DFT results

- amorphous In-Zn oxide (In:Zn = 1:1), O atom (bonded to 2 In and 1 Zn; 3.07 Å from the defect) at an O vacancy (charge +2; the missing O was bonded to 4 In; nearest metals In at 1.8 Å, In at 2.3 Å, In at 2.7 Å, In at 2.7 Å and In at 3.4 Å): LAK on r²SCAN geometries (remark: such values missed their lab check; a learned potential made the glass; the structure isn't a minimum in HSE06; includes a lasting rearrangement of the glass) electric quadrupole coupling constant C_Q of the O-17 nucleus 5.46 MHz
- monoclinic ZrO2(-111) with a bridging hydroxyl coverage of 4.5 OH/nm², reaction O-Zr(C5H5)(NMe2)2* + H2O → O-Zr(C5H5)(NMe2)(OH)* + HNMe2 (co-reactant's ligand exchange; following O-H* + ZrCp(NMe2)3 → O-Zr(C5H5)(NMe2)2* + HNMe2; the grafted Zr is bonded to two O of the surface), 1.33 nm² simulation cell: ωB97M-V//r²SCAN+rVV10 (remark: not checked against measurements) adsorption energy of the reactant before it reacts (negative values mean binding) -1.14 eV, energy of reaction between isolated reactants and isolated products -1.05 eV, reaction energy excluding product desorption (separated reactants to adsorbed products) -0.22 eV
- amorphous InGaZnO4 of low density (5.53 g/cm³), Zn atom (bonded to 4 O at 1.89 to 2.10 Å), defect-free, quenched sample 8: HSE06 on r²SCAN geometries (remark: such values missed their lab check; a learned potential made the glass) ⁶⁷Zn quadrupolar coupling constant C_Q 20.1 MHz
- β-SiC, interstitial W atom, under the most favourable growth conditions for the dopant, Δμ_W = -0.15 eV relative to the elemental phase: r²SCAN with HSE06 band edges (remark: a lower state may be missing; not checked against measurements) energy of formation for net charge +2 with the electron chemical potential at the VBM 7.96 eV, energy of formation for net charge +1 with the electron chemical potential at the VBM 9.10 eV, energy of formation for net charge 0 with the electron chemical potential at the VBM 11.04 eV, energy of formation for net charge -1 with the electron chemical potential at the VBM 13.72 eV, defect formation energy at mid-gap 10.19 eV
- amorphous Ga2O3, O atom (bonded to 3 Ga; 3.30 Å from the defect) at an O vacancy (charge 0; the missing O was bonded to 3 Ga; nearest metals Ga at 1.2 Å, Ga at 1.9 Å, Ga at 2.5 Å, Ga at 3.3 Å and Ga at 3.4 Å): HSE06 on r²SCAN geometries (remark: such values missed their lab check; a learned potential made the glass; includes a lasting rearrangement of the glass) electric quadrupole coupling constant C_Q of the O-17 nucleus 5.63 MHz
- dissociation of adsorbed SiI2N(CH3)2 into adsorbed N(CH3)2 and SiI2 on Si-terminated hexagonal MoSi2(10-11): harmonic transition-state theory on optB88-vdW//rev-vdW-DF2 (remark: the same calculation in rev-vdW-DF2 missed its lab check on barriers; the surface itself rearranges; the barrier may be too low, as DFT didn't follow the whole path) common logarithm of the rate constant of the back reaction in s⁻¹ per site, at 300 °C and unit coverages 6.5
- bare Ru(10-10) slab, reaction BuSH → SBu* + H* (by S-H scission; BuSH = butanethiol), 0.92 nm² periodic slab, gas held at 10 Pa: transition-state theory on rev-vdW-DF2//r²SCAN+rVV10 (remark: this method missed its lab check on sticking probabilities; an upper limit; its electronic state is in doubt; no saddle was found; r2SCAN+rVV10's magnetism here may be an artefact) log10 of the net rate per site in s⁻¹ at 150 °C, ignoring competing reactions 4.4, log10 of the net rate per site in s⁻¹ at 250 °C, ignoring competing reactions 4.4, log10 of the net rate per site in s⁻¹ at 350 °C, ignoring competing reactions 4.3, log10 of the net rate per site in s⁻¹ at 450 °C, ignoring competing reactions 4.3
- vapor-phase conversion of Si(CH3)4 and BH3 into SiH(CH3)3 and BH2CH3 by exchange of ligands: CCSD(T)//ωB97X-D3(BJ) (remark: not checked against measurements) ΔH of reaction at 298 K -6.7 kJ mol⁻¹
- dicobalt hexacarbonyl tert-butylacetylene adsorbed on amorphous SiO2 with 4.1 Si-CH3 per nm², coverage 0.69 per nm², intact: r²SCAN+rVV10 (remark: one small patch, and a learned potential made the glass) shortest nonbonded distance from H of the adsorbed species to O of the substrate surface 2.31 angstrom, maximum adsorption-induced Co–C bond length change -0.010 angstrom
- Cu/Ta(2 ML)/Mo(110) (single adatom, pseudomorphic film): r²SCAN+rVV10 (remark: this method missed its lab check on metal adatoms; the added element's arrangement is assumed) adatom binding energy relative to the free atom (negative = bound) -4.114 eV
- the reaction CH3N(CH2)CH3* → CH3N(CH)CH3* + H* on Al-terminated Al3Ti(110): optB88-vdW//rev-vdW-DF2 (remark: not checked against measurements) surface reaction energy ΔE, each adsorbate in its own cell 0.65 eV
- AlH(CH3)Br/Al3Sc(111) with mixed Al/Sc termination: detailed balance with unit sticking on r²SCAN+rVV10//rev-vdW-DF2 (remark: the same calculation in rev-vdW-DF2 missed its lab check on binding energies; some starts fell apart, so it may be short-lived) log10 of the desorption rate constant in s⁻¹ at 200 °C -3.0, log10 of the desorption rate constant in s⁻¹ at 300 °C 0.5, log10 of the desorption rate constant in s⁻¹ at 400 °C 2.9
- gas-phase reaction Ru(hfac)2(CO)2 → Ru(hfac)2(CO) + CO, hfac: hexafluoroacetylacetonate: RPBE//PBE0-D3(BJ) (remark: the same calculation in ωB97M-V missed its lab check) molar reaction enthalpy at 298 K 156.4 kJ mol⁻¹
- CH3 adsorbate on the Si termination of HfSi(210) (axis convention b < c < a): detailed balance with unit sticking on rev-vdW-DF2 (remark: this method missed its lab check on binding energies) log10 of the desorption rate constant in s⁻¹ at 200 °C -3.1, log10 of the desorption rate constant in s⁻¹ at 300 °C 0.3, log10 of the desorption rate constant in s⁻¹ at 400 °C 2.7
- single-layer GaS covered by an antiparallel SnS2 monolayer in the AbbA AcB arrangement, registry given bottom first, anions in caps, strained to a shared lattice constant a: DFT (LDA) (remark: not checked against measurements) E − E(AbbA BaC) 60.00 meV per unit cell, van der Waals gap (distance between facing atomic planes) 3.675 angstrom, electrostatic potential of the top vacuum region relative to the bottom one -26.4 mV
- fragmentation pathway [IrO2F2]⁺ → IrOF2 + [O]⁺ (gas phase): ωB97M-V//ωB97X-D3(BJ) (remark: not checked against measurements) E_diss at 0 K 5.78 eV
- nitrogen substituted on the oxygen site at the 180° domain wall on (100) in ferroelectric Pca2_1 Hf0.5Zr0.5O2, with the tetragonal pattern reversed and the polar layers in register, cations ordered in planes that alternate along c, charge -1, defect at (0.25, 0.75, 0.25) of the non-polar parent's cell, 3-fold O site, one defect per 51 Å² of wall: PBEsol on r²SCAN+rVV10 geometries (remark: not checked against measurements; the wall doesn't stay at some places; uncorrected for its images' field, which can attract the wall) trapping energy of the defect at the domain wall, positive if attractive 0.044 eV
- bare Cu(111) slab, HfCl4 adsorbed on a full inhibitor layer of butyl(dimethylamino)dimethylsilane (bound by SiMe2(nBu)(NMe2) → SiC8H20N* + ½ H2; 1.3 per nm²), less one molecule per cell,, 1.48 nm² periodic slab, gas held at 10 Pa: transition-state theory on optB88-vdW//r²SCAN+rVV10 (remark: not checked against measurements; with estimated vibrations) log10 of the equilibrium site occupancy (fraction of sites) by the intact molecule at 250 °C, neglecting reactions -2.0
- 2H-AlN, interstitial Mn atom, charge state +1, free-carrier scattering neglected, defect concentration 1 × 10²⁰ cm⁻³, T = 300 K, RTA: r²SCAN + T-matrix and Boltzmann transport (remark: this method missed its lab check on dopants that give free carriers; the defect's scattering is probably a little low) frequency below which phonons carry 50% of the heat 3.7 THz, MFP below which phonons contribute 50% of the lattice thermal conductivity 380 nm
- perovskite-phase SrTiO3 with Ca occupying 4 of the Sr sites in 8 formula units, 1 SQS cell, (111) film, biax. strain 0%, sp. gr. P1, a_pc ≤ b_pc ≤ c_pc: DFT-PBEsol (remark: not checked against measurements; the perovskite cell's tilts and polarity may come from its cation order; the cell is polar, so this may be a frozen ferroelectric's response; omits the quantum motion that keeps real SrTiO3 non-polar; includes local shifts around the defects) ionic contribution to the polarization based on formal charges 27.9 μC cm⁻²
- sinoite (Si2ON2), W on the Si site: DFT-r2SCAN r_min(W–O), charge state q = 0 1.88 angstrom, Δr(W) from the lattice site, q = 0 0.24 angstrom, r_min(W–O), charge state q = -1 1.76 angstrom, Δr(W) from the lattice site, q = -1 0.72 angstrom
- CH2ClCHCl + H⁺ + 2e⁻ channel in the electron ionization of gas-phase CH2ClCH2Cl, parent molecule: 1,2-dichloroethane: CCSD(T)//ωB97X-D3(BJ) thermochemical threshold at 0 K 17.74 eV
- zircon-type HfSiO4, O vacancy paired with an interstitial H atom, lowest formation energy configuration for each q: DFT-r2SCAN (remark: not checked against measurements) (2-/-) charge transition level above the VBM 5.13 eV, pressure dependence of the (-1/-2) level above E_V, d(E_T − E_V)/dP 21 meV/GPa, pressure coefficient of E_C − ε(-1/-2) 4 meV/GPa
- CaF2 [Fm-3m, cubic], N on the F site: DFT-HSE06 emission FWHM at 300 K for hole capture in charge state -1 0.78 eV